A neutral Cu interstitial in LuCuZnAs2 (space group P3m1) (30-atom cell) was studied in DFT (r2SCAN), where its largest atomic shift in the host crystal equals 0.145 Å.

Within GFN1-xTB (tight binding), the neutral germanium self-interstitial (Ge_i) in Ge5Si2C (space group Cmm2, #35) (cell size N_atoms = 32) is found to have an average DOS within approximately ±0.4 eV of the Fermi level of 0.118 states/eV per atom.

Ti2V2Mn (space group I4/mmm, #139) was studied in DFT (LDA) (remark: doubtful: it includes the strain energy of another functional's geometry), where its formation energy equals -0.1 eV per atom.

Cl substituting for O (site 3 of 3) in LaO2 (space group P-1) (1 in 18) was studied in r2SCAN+rVV10, where its substitution energy E_sub equals -0.9 eV.

A niobium substitutional on molybdenum (NbMo) in Ni2Mo3O8 (space group P6_3mc, #186) (substitution level 1/6) was studied in PBEsol+SOC (remark: doubtful: the cells may differ in a second way, such as a distortion that only some of them made, so their differences needn't come from the stated change), where its total magnetic moment per cell equals 6.955 Bohr magnetons.

Mg2ZrFeRh4 (space group P4/mmm, #123) was studied in SOGGA, where its magnetic moment equals 0.5 μB/atom.

Within DFT (PBEsol), NbCoAl (space group Pnma) is found to have an average DOS within approximately ±0.4 eV of the Fermi level of 0.758 states/eV per atom, a shear modulus (VRH average) of 37.36 GPa, a modulus of elasticity (Hill average) of 104.6 GPa, a VRH Poisson's ratio of 0.401, a vL (polycrystal) of 5.672 km/s and a transverse acoustic velocity vT in polycrystalline form of 2.311 km/s.

A selenium substitutional on copper (SeCu) in SrCu2O2 (space group Fddd, #70) (substitution level 1/12) was studied in DFT (r2SCAN), where its substitution energy E_sub equals 1.0 eV.

Within hybrid DFT (HSE06), a neutral fluorine interstitial (F_i) in In3AlAs2Sb2 (space group Amm2, #38) (vs. pure elements, 32 atoms/cell) (remark: doubtful: it includes the strain energy of another functional's geometry) is found to have a ΔEf of -2.9 eV.

Within DFT (r2SCAN), Ca3Cu4Ga4 (space group I-42m, #121) is found to have a cell parameter a of 7.491 Å and a unit-cell edge length c of 7.441 Å.

a Ca2VO4(010) slab (space group Pbam, #55) (thickness t = 9.2 Å) was studied in LDA+U, where its magnetic moment equals 0.1 μB/atom.

A phosphorus substitutional on oxygen (P_O) (5-fold site) in palmierite-type strontium orthovanadate (substitution level 1/32) was studied in DFT (PBEsol), where its total magnetic moment per cell equals 1 Bohr magnetons and its maximum spin magnetic moment on a single atom equals 0.378 Bohr magnetons.

Within hybrid DFT (HSE06), a Sc6PtSe2(10-10) slab (space group P-62m, #189) (thickness t = 19.4 Å) is found to have an average DOS within approximately ±0.2 eV of the Fermi level of 0.754 states/eV per atom.

CaYRh4Ge4 (space group Cmmm, #65) was studied in DFT (LDA), where its average DOS within approximately ±0.4 eV of the Fermi level equals 0.455 states/eV per atom.

Within r2SCAN+rVV10, YNi4ZnSn2 (space group R-3m) is found to have an average DOS within approximately ±0.2 eV of the Fermi level of 0.544 states/eV per atom.

Within SOGGA11, a neutral vacant copper site (VCu) in Ni8CuSn2Sb (space group Cm, #8) (cell size N_atoms = 48) is found to have an average DOS within approximately ±0.4 eV of the Fermi level of 0.867 states/eV per atom.

Within PET-OMAD-S (machine-learned potential), Mg2Cd3Te5 (space group C2) is found to have a V/N of 34 Å^3/atom.

A film, in (110) orientation, of Y2NiIn (approximately 7 Å thick, indexed in the ordered unit cell, with Mg on the outermost In sites) was studied in DFT (r2SCAN), where its calculated energy gap equals 0.0 eV.

A tin substitutional on arsenic (SnAs) in CoAsO4 (space group Imma, #74) (substitution level 1/4) was studied in WC, where its total magnetic moment per cell equals 1 Bohr magnetons and its maximum spin magnetic moment on a single atom equals 0.201 Bohr magnetons.

A neutral arsenic antisite on the scandium site (AsSc) in ScAsTe (space group P4/nmm, #129) (cell size N_atoms = 24) was studied in DFT (PBEsol) (remark: doubtful), where its average DOS within approximately ±0.4 eV of the Fermi level equals 0.302 states/eV per atom.

Pd substituting for Pt in Pt3Bi2Se2 (space group I213) (1 in 12) was studied in DFT (r2SCAN), where its average DOS within approximately ±0.4 eV of the Fermi level equals 0.249 states/eV per atom.

a MgTi2Mo(110) slab (space group P4/mmm, #123) (thickness t = 4.5 Å) was studied in PET-OMAD-S (machine-learned potential), where its surface energy σ equals 1.6 J m⁻².

Hf5TiMo2N8 (space group P2/m, #10) was studied in PET-OMat-S (machine-learned potential) (remark: doubtful: the cell and its end members may not have kept one structure), where its E_mix (ref. Ti3MoN4 and Hf3MoN4, both R-3m) equals 1.691 meV per atom.

A chlorine substitutional on selenium (ClSe) in CdAl2S3Se (space group P1, #1) (substitution level 1/5) was studied in DFT (r2SCAN), where its cell parameter a equals 5.730 Å, its lattice parameter b equals 5.768 Å, its unit-cell edge length c equals 6.424 Å, its average distance from the dopant site to its 3 nearest neighbors equals 2.555 Å and its volume change per atom equals 1.409 %.

Within LDA (VWN), a (001) film of TiGe (about 9 Å thick) is found to have an average DOS within approximately ±0.2 eV of the Fermi level of 0.523 states/eV per atom.

A neutral vacant platinum site (VPt) (site 3 of 3) in Ca2Pt4AgGa3 (space group P-4m2, #115) (vs. pure elements, 40 atoms/cell) was studied in optB88-vdW (remark: doubtful: it includes the strain energy of another functional's geometry), where its ΔEf equals 0.8 eV.

Within DFT (r2SCAN), Mg4MnSTe4 (space group I-4, #82) is found to have a maximum spin magnetic moment on a single atom of 4.451 Bohr magnetons.

A sheet of Bi2Se2Te (space group R3m) (2 layers) was studied in DFT (LDA) (remark: doubtful), where its CBM depth below vacuum equals 4.7 eV.

Within DFT (PBEsol), a Mg3SSe2(010) slab (space group Cc, #9) (thickness t = 18.6 Å) is found to have a surface energy σ of 0.6 J m⁻².

A neutral vacant nickel site (VNi) (site 2 of 8) in γ-Ni31Si12 (cell size N_atoms = 43) was studied in LAK, where its average DOS within approximately ±0.4 eV of the Fermi level equals 0.653 states/eV per atom.

a TaCoNiSi3(11-20) slab (space group R3m, #160) (thickness t = 3.9 Å) was studied in DFT (PBEsol), where its work function equals 4.6 eV.

C40 niobium digermanide was studied in hybrid DFT (HSE06), where its average DOS within approximately ±0.2 eV of the Fermi level equals 0.334 states/eV per atom.